Simulation summary

We ran r2SCAN50 on Li2ZnSiSe4 (I-4) and found that its calculated smallest direct gap is 6.139 eV.
When MoSi2-type PdZr2 (sheared by +1.5% between the [110] and [001] axes) is calculated with HSE06 hybrid DFT, the calculated band gap is 0.0 eV.
We ran r2SCAN0 on ClH2Se (P1) and found that its calculated smallest direct gap is 4.704 eV.
We ran PET-OMat-S+D3(BJ) (machine-learned potential) on BGa4P5 (I-4m2) and found that its elastic constant C44 is 70.90 GPa, its Poisson's ratio (Hill average) is 0.243, its Vickers hardness (empirical estimate) is 8.868 GPa, its longitudinal speed of sound in a polycrystal is 6.529 km/s, its transverse speed of sound in a polycrystal is 3.805 km/s and its elastic Debye temperature is 477.7 K.
We ran DFT (PBEsol) on AgScSiSn (Pmmm) and found that its lowest optical phonon at the zone centre (negative if imaginary) is 39.52 cm⁻¹.
We ran WC on C3NbVW (I4mm) (remark: doubtful: it includes the strain energy of another functional's geometry) and found that its energy of formation is -0.3 eV/atom.
We ran HSE06 hybrid DFT on Sr2CuSi (R3m) and found that its energy of formation is -0.3 eV/atom.
We ran r2SCAN meta-GGA on CaS4Sr3 (Cmmm) and found that its lowest optical phonon at the zone centre (negative if imaginary) is 91.40 cm⁻¹, its mean lattice thermal conductivity at 300 K is 8.010 W/(m K) and its mean lattice thermal conductivity at 300 K with a single isotope of each element is 8.090 W/(m K).
We ran PET-OMAD-S (machine-learned potential) on BInNP (R3m) (5 GPa) and found that its volume is 13 Å³/atom.
We ran DFT-LDA on GePt2SiTi2 (R3m) and found that its calculated band gap is 0.9 eV.
When Ru2TaZr (Fm-3m) is calculated with DFT (PBEsol), the energy of formation is -0.4 eV/atom.
When CFe2Ga (C2/m) is calculated with PET-OMat-S (machine-learned potential) (remark: not the ground state), the shear modulus (Hill average) is 57.39 GPa, the Young's modulus (Hill average) is 153.4 GPa, the Poisson's ratio (Hill average) is 0.337, the longitudinal speed of sound in a polycrystal is 5.583 km/s, the transverse speed of sound in a polycrystal is 2.771 km/s and the elastic Debye temperature is 419.6 K.
When AgCuMgSnTe4 (I-4) is calculated with r2SCAN meta-GGA, the energy of formation is -0.4 eV/atom.
When Al7P2As4Sb (R3m) is calculated with DFT (PBEsol), the energy of formation is -0.4 eV/atom.
We ran HSE06 hybrid DFT on CoGaLa2 (R3m) and found that its volume is 26 Å³/atom.
We ran HSE06 hybrid DFT on ε-indium sulfide and found that its calculated band gap is 1.5 eV. In experiments on In2S3 (β, I41/amd), the band gap is 2.0 eV.